Computed values

trigonal MnS2 (space group P-3m1), +3.6% biaxial strain in the (0001) plane, other dimensions held; DFT (LDA); average DOS within approximately ±0.2 eV of the Fermi level: 0.676 states/eV per atom; Fermi velocity averaged over the Fermi surface: 2.585 10⁵ m/s; degree of spin polarisation around E_F: -52.42 %; largest on-site spin moment: 2.504 μB; magnetocrystalline anisotropy per atom (positive favours an easy axis over an easy plane): -0.056 meV/atom; MAE per unit volume (positive for easy-axis anisotropy): -0.559 MJ/m³; vs observed: unstrained MnS2 (Pa-3): ordered moment = 5 μB (for Mn, 4.2 K)